[r²SCAN] WVO4 in I4_1md, tetragonal, (110) slab, 4.7 Å thick film: computed Eg = 0.38 eV
[HSE] PdNiTe in Pnma, (010) surface, 3.7 Å film: computed Eg = 0.49 eV
[HSE12] SrInAlTe4 in P4/nbm, tetragonal: computed Eg = 1.71 eV
[HSE] VPd2NiGe2 in P-4m2, tetragonal, (001) slab, 6.6 Å thick film: computed Eg = 0.00 eV
[HISS] Zr3NO in R-3, rhombohedral, (0001) slab, 15.6 Å thick film: computed Eg = 0.00 eV
[HSE] Ta3WC3 in R3m, rhombohedral, (11-20) slab, 7.7 Å thick film: computed Eg = 0.00 eV
[HISS+SOC] TlCO2H in Pnna, orthorhombic: computed Eg = 4.88 eV
[r²SCAN] GaAl3P2Sb2 in Cm: computed Eg = 0.78 eV
[HSEsol] Cs2MoOF5 in I4mm, tetragonal: computed Eg = 3.24 eV
[r²SCAN] SrZn3 in Pmmn, orthorhombic: computed Eg = 0.00 eV
[DD-r2SCANH] ordered KNa0.5Li0.5Te in P-4m2, tetragonal: computed Eg = 3.89 eV
[r²SCAN] IrIn2O6 in P42/mnm, (001) surface, 9.8 Å film (remark: doubtful: the gap is so narrow that the bands may be crossed or inverted): computed Eg = 0.02 eV
[r2SCAN+rVV10] PtPdS4 in C2/m, monoclinic: computed Eg = 0.00 eV
[GGA-PBEsol] Hf2TiNi in P4/mmm, tetragonal, (110) slab, 6.6 Å thick film: computed Eg = 0.00 eV
[r2SCAN+D4] Bi2O2Se in C2/c, (100) surface, 4.1 Å film: computed Eg = 2.12 eV
[HSE] Ta4MoCr in P4/mmm, tetragonal, (110) slab, 6.7 Å thick film: computed Eg = 0.00 eV